Calculations on vacancy-ordered double perovskite cesium tellurium bromide (+1.5% strain applied along the [001] axis) with DFT-PBEsol (remark: doubtful) yield a hole conductivity effective mass (directional harmonic mean) of 1.436 m_e.
With PET-OMAD-S+D3(BJ) (machine-learned potential), we obtain for Rb2CdSnTe4 [I-42m] an E_f of -0.62 eV/atom.
With DFT-r2SCAN, we obtain for Zn4P2ClI [R-3m] a DOS within ~0.2 eV of E_F of 0.149 states/eV per atom.
Calculations on TiRu2Ga [Fm-3m] (lattice parameters set to TiCo2Ga values) with DFT-r2SCAN yield an average distance from each atom to its closest neighbor of 2.509 Å and an average distance from the Ru site to its 8 nearest neighbors of 2.509 Å.